Simulation summary

formula & symmetry & functional & enthalpy of mixing ΔH_mix from the R3c end members CdSnO3 and CdHfO3 [meV atom⁻¹] \\
\hline
Cd2HfSnO6 & R3 & optB88-vdW & -3.790 \\